With PET-MAD-S 1.6 (machine-learned potential), we obtain for Sc<sub>2</sub>GeS (space group I-42d, tetragonal) a C<sub>11</sub> of 60.88 GPa, a C<sub>12</sub> of 61.18 GPa, a C<sub>13</sub> of 59.78 GPa, a C<sub>33</sub> of 64.64 GPa and a C<sub>44</sub> of -11.31 GPa.

With BLYP, we obtain for LiCd<sub>2</sub>GaO<sub>4</sub> (space group I-42m, tetragonal) a calculated band gap of 1.06 eV.

With GGA-PBEsol, we obtain for Ba<sub>2</sub>Sr<sub>2</sub>P<sub>2</sub>O (space group I4/mmm, tetragonal) (+2% biaxial strain in the (001) plane) a volume per atom of 28.4 Å^3/atom.

With SCAN, we obtain for TiMoAu (space group P4/nmm) a volume per atom of 16.0 Å^3/atom.

Calculations on Mn<sub>3</sub>HgTe<sub>4</sub> (space group P1, triclinic) (-1.5% uniaxial strain along [010]) with r²SCAN yield a volume per atom of 32.2 Å^3/atom.

Calculations on NaCuC2 (space group P4/mmm) (-0.5% uniaxial strain along [100]) with MACE-MPA-0 (machine-learned potential) yield an E(ε) − E(0) of 0.059 meV/atom and a σ<sub>uniaxial</sub> (tensile > 0) of -0.208 GPa.

Calculations on Rb<sub>2</sub>SrCdAs<sub>2</sub> (space group P-4m2, tetragonal) with GGA-PBEsol yield a calculated smallest direct gap of 0.598 eV.

Calculations on Ca5NbO6 (space group C2/m) (+2.4% uniaxial strain along [100]) with PET-OMat-S (machine-learned potential) yield an E(ε) − E(0) of 4.243 meV/atom and a σ<sub>uniaxial</sub> (tensile > 0) of 4.094 GPa.